DFT results

According to HSE06, NbZnGa [P63/mmc] (remark: doubtful: it includes the strain energy of another functional's geometry) has a formation energy from the elements of -0.14 eV atom⁻¹. At the SevenNet-l3i5 (machine-learned potential) level, Hf<sub>3</sub>PtS<sub>4</sub>Te<sub>4</sub> [P2/m] (remark: doubtful: it includes the strain energy of another functional's geometry) shows a formation energy from the elements of -0.87 eV atom⁻¹. At the MS1 level, NaNdSe2 [R-3m] shows a formation energy from the elements of -1.82 eV atom⁻¹. At the LDA level, NpC6 [P4/mmm] (remark: not the ground state) shows a formation energy from the elements of 2.11 eV atom⁻¹.